{"compound": "α-Al₂O₃ (surface orientation (11̄02), no adsorbates)", "system": "ordered monolayer of the carboxylic acid C19H38O2 (R-COOH → RCOO* + H*, R = octadecyl, H* on a surface anion), surface density 2.74 molecules per nm², 2 in each cell", "method": "optB88-vdW on rev-vdW-DF2 geometries", "remark": "not checked against measurements", "energy change per molecule on reaction of the gas with the uncoated surface (negative if energy is released) [eV]": -4.97}
{"compound": "unfunctionalized RuAl(110)", "system": "ordered monolayer of the thiol C12H10S (R-SH → RS* + ½ H2, R = biphenyl-4-yl), surface density 3.19 molecules per nm², 2 in each cell", "method": "rev-vdW-DF2", "remark": "not checked against measurements; r2SCAN+rVV10's magnetism here may be an artefact; a ring has leant over, and binds through its carbons", "energy change per molecule on reaction of the gas with the uncoated surface (negative if energy is released) [eV]": -2.86, "monolayer formation energy per unit area from the uncoated surface and the gas (negative if favourable) [eV/nm²]": -9.1}
{"compound": "bare monoclinic HfO2(001)", "system": "ordered monolayer of the phosphonic acid C11H23O3P (R-PO(OH)2 → RPO3H* + H*, R = undec-10-enyl, H* on a surface anion), 3.79 molecules per nm², 1 per cell", "method": "optB88-vdW on rev-vdW-DF2 geometries", "remark": "not checked against measurements; the surface may rebuild to a lower form; includes a rearrangement of the surface", "energy change per molecule on reaction of the gas with the uncoated surface (negative if energy is released) [eV]": -4.71}
{"compound": "bare Co(0001)", "system": "ordered monolayer of the alkyne C20H38 (R-C≡CH → RCC* + ½ H2, R = octadecyl), 4.76 molecules per nm², 1 per cell", "method": "optB88-vdW on rev-vdW-DF2 geometries", "remark": "not checked against measurements", "energy change per molecule on reaction of the gas with the uncoated surface (negative if energy is released) [eV]": -3.92}
{"compound": "bare (111)-oriented palladium surface", "system": "ordered monolayer of the amine C18H39N (R-NH2 → RNH2*, R = octadecyl), surface density 4.36 molecules per nm², 2 in each cell", "method": "optB88-vdW on rev-vdW-DF2 geometries", "remark": "not checked against measurements; r2SCAN+rVV10's magnetism here may be an artefact", "energy change per molecule on reaction of the gas with the uncoated surface (negative if energy is released) [eV]": -2.98}
{"compound": "bare (111)-oriented platinum surface", "system": "ordered monolayer of the phosphonic acid C7H9O3P (R-PO(OH)2 → RPO3H* + ½ H2, R = benzyl), surface density 4.28 molecules per nm², 2 in each cell", "method": "rev-vdW-DF2", "remark": "not checked against measurements", "energy change per molecule on reaction of the gas with the uncoated surface (negative if energy is released) [eV]": -1.08, "monolayer formation energy per unit area from the uncoated surface and the gas (negative if favourable) [eV/nm²]": -4.6, "work function of the bare surface [eV]": 5.99}
{"compound": "unpassivated (101̄0) face of wurtzite ZnO", "system": "ordered monolayer of the carboxylic acid C11H5F17O2 (R-COOH → RCOO* + H*, R = 1H,1H,2H,2H-perfluorodecyl, H* on a surface anion), surface density 2.98 molecules per nm², 1 in each cell", "method": "BEEF-vdW on rev-vdW-DF2 geometries", "remark": "not checked against measurements", "energy change per molecule on reaction of the gas with the uncoated surface (negative if energy is released) [eV]": -3.05}
{"compound": "unfunctionalized RuO₂(110)", "system": "ordered monolayer of C6H6O (R-OH → RO* + H*, R = phenyl, H* on a surface anion), surface density 3.4 molecules per nm², 2 in each cell", "method": "optB88-vdW on rev-vdW-DF2 geometries", "remark": "not checked against measurements; r2SCAN+rVV10's magnetism here may be an artefact; without spin, though the layer may be magnetic", "energy change per molecule on reaction of the gas with the uncoated surface (negative if energy is released) [eV]": -2.28}
{"compound": "bare tetragonal SrTiO3(001), SrO-ended", "system": "ordered monolayer of the sulfonic acid C12H26O3S (R-SO3H → RSO3* + H*, R = dodecyl, H* on a surface anion), 3.3 molecules per nm², 1 per cell", "method": "rev-vdW-DF2", "remark": "not checked against measurements", "energy change per molecule on reaction of the gas with the uncoated surface (negative if energy is released) [eV]": -3.70, "monolayer formation energy per unit area from the uncoated surface and the gas (negative if favourable) [eV/nm²]": -12.2}
{"compound": "unfunctionalized AlN(101̄0)", "system": "ordered monolayer of the amine C12H27N (R-NH2 → RNH2*, R = dodecyl), surface density 2.59 molecules per nm², 2 in each cell", "method": "BEEF-vdW on rev-vdW-DF2 geometries", "remark": "not checked against measurements; protons moved, so the layer isn't quite the equation's product", "energy change per molecule on reaction of the gas with the uncoated surface (negative if energy is released) [eV]": -3.09}
{"compound": "unfunctionalized NiAl(110)", "system": "ordered monolayer of the thiol C6H6S (R-SH → RS* + ½ H2, R = phenyl), surface density 3.46 molecules per nm², 2 in each cell", "method": "optB88-vdW on rev-vdW-DF2 geometries", "remark": "not checked against measurements", "energy change per molecule on reaction of the gas with the uncoated surface (negative if energy is released) [eV]": -1.47}
{"compound": "bare (111)-oriented nickel surface", "system": "ordered monolayer of the carboxylic acid C5H10O2 (R-COOH → RCOO* + ½ H2, R = butyl), surface density 5.5 molecules per nm², 2 in each cell", "method": "rev-vdW-DF2", "remark": "not checked against measurements", "energy change per molecule on reaction of the gas with the uncoated surface (negative if energy is released) [eV]": -1.07, "monolayer formation energy per unit area from the uncoated surface and the gas (negative if favourable) [eV/nm²]": -5.9, "work function of the bare surface [eV]": 5.37}
{"compound": "bare (111)-oriented rhodium surface", "system": "ordered monolayer of the alkyne C14H26 (R-C≡CH → RCC* + ½ H2, R = dodecyl), surface density 4.6 molecules per nm², 2 in each cell", "method": "rev-vdW-DF2", "remark": "not checked against measurements", "energy change per molecule on reaction of the gas with the uncoated surface (negative if energy is released) [eV]": -2.96, "monolayer formation energy per unit area from the uncoated surface and the gas (negative if favourable) [eV/nm²]": -13.6, "work function of the bare surface [eV]": 5.46}
{"compound": "unfunctionalized TiN(100)", "system": "ordered monolayer of the phosphonic acid C11H26NO3P (R-PO(OH)2 → RPO3H* + ½ H2, R = 11-aminoundecyl), surface density 3.2 molecules per nm², 2 in each cell", "method": "optB88-vdW on rev-vdW-DF2 geometries", "remark": "not checked against measurements", "energy change per molecule on reaction of the gas with the uncoated surface (negative if energy is released) [eV]": -4.49}
{"compound": "anatase-type TiO₂ with a clean exposed (101) plane", "system": "ordered monolayer of the carboxylic acid C7HF5O2 (R-COOH → RCOO* + H*, R = pentafluorophenyl, H* on a surface anion), surface density 2.58 molecules per nm², 1 in each cell", "method": "optB88-vdW on rev-vdW-DF2 geometries", "remark": "not checked against measurements", "energy change per molecule on reaction of the gas with the uncoated surface (negative if energy is released) [eV]": -2.05}
{"compound": "Ge(111), with one H on each top Ge atom", "system": "ordered monolayer of the alkene C14H28 (Ge-H* + R-CH=CH2 → Ge-CH2CH2R*, R = dodecyl), 4.81 molecules per nm², 2 per cell", "method": "BEEF-vdW on rev-vdW-DF2 geometries", "remark": "not checked against measurements", "energy change per molecule on reaction of the gas with the uncoated surface (negative if energy is released) [eV]": -1.83}